Calculated properties

AgBiPdF6 (#102) | DFT-r2SCAN | hole mass (in the ab plane): 16 m_e | hole mass (along c): 5.5 m_e